r2SCAN gives Sn_Ge (12-fold site) in Ta₈Ge₅ (R3̄m) (1 in 10) a ΔE_sub of 1.26 eV.
AM05 predicts that Cu_Zn in BaZnSn₂ (C2/c) (1 in 8) (remark: doubtful: it includes the strain energy of another functional's geometry) has a ΔE_sub of 0.03 eV.
HSE06 gives Ag_Rh in Rh₆B₂Sn₃Bi₂ (P6̄2m) (1 in 12) (remark: doubtful: it includes the strain energy of another functional's geometry) a ΔE_sub of 2.24 eV.
SevenNet-0 (machine-learned potential) gives Zn_Ga in Sr₅Ga₂Al₃Sn (P6̄m2) (1 in 6) a ΔE_sub of 0.44 eV.